First-principles data

Task: estimate the PBE+D3(BJ) result for substitutional Ge on the Si site in willemite-II trisilicon tetranitride (substitution level 1/12) (remark: doubtful: it includes the strain energy of another functional's geometry).
Answer: substitution energy 2.6 eV

Q: What does LDA give for substitutional Se on the Br site in CaCl2-type calcium dibromide (substitution level 1/16) (remark: doubtful: it includes the strain energy of another functional's geometry)?
A: The substitution energy is 2.9 eV.

Q: What does r2SCAN+rVV10 give for N substituting for Ge in Si4GeC3 (P-43m) (1 in 4) (remark: doubtful: it includes the strain energy of another functional's geometry)?
A: The substitution energy is -4.9 eV.

Q: What does PBE+D3 give for substitutional Hg on the Al site in Al$_2$AsPO$_8$ (I-4, #82) (substitution level 1/4) (remark: doubtful: it includes the strain energy of another functional's geometry)?
A: The substitution energy is 8.6 eV.